r2SCAN+rVV10 run on (0001) face of beta-Si3N4 bearing 6.0 fluorine atoms and 6.0 NH groups per square nanometer, etch step (*N)2(*NH)SiF + CHF3(g) → (*N)2SiF2···*NH(CHF2) (CHF3 adding across the Si-N back bond (to *NH)), 1.50 nm² cell (remark: charges from the smooth valence density) finished: Bader charge of the reacting Si atom at the transition state = 3.19 e, Bader charge of the reacting N atom at the transition state = -1.71 e, Bader charge of the reacting C atom at the transition state = 1.53 e, Bader charge of the reacting F atom at the transition state = -0.86 e
r2SCAN+rVV10 run on methylated amorphous SiO2 with 2.8 × 10¹⁴ Si-CH3/cm² and 1.4 × 10¹⁴ OH/cm² (SiOCH model), reaction C4H10O3P* + H2O → BuPO3H2 + OH* at a full inhibitor layer of butylphosphonic acid (bound by BuPO3H2 + OH* → PC4H10O3* + H2O; 0.7 per nm²), 1.45 nm² cell (remark: one patch of a glass that a learned potential made; the saddle covers only an earlier part of the step; the slab may have a lower form) finished: Bader charge of the reacting Si atom at the transition state = 3.36 e, Bader charge of the reacting H atom at the transition state = 0.66 e